Simulation summary

At the r²SCAN level, v_Cu (q = 0) in Mg2IrCu3 (R-3m) shows a total magnetic moment change ΔM upon vacancy formation of 0.00 μB. According to r²SCAN, v_O (q = 0) in Y6NbO12 (R-3) has a total magnetic moment change ΔM upon vacancy formation of -2.1 μB. At the r²SCAN level, v_Cu (q = 0) in Y4CuTe3 (Cmmm) shows a total magnetic moment change ΔM upon vacancy formation of 0.00 μB. According to r²SCAN+rVV10, a neutral O vacancy in hexagonal InGaO3 (P63/mmc) has a total magnetic moment change ΔM upon vacancy formation of 0.00 μB.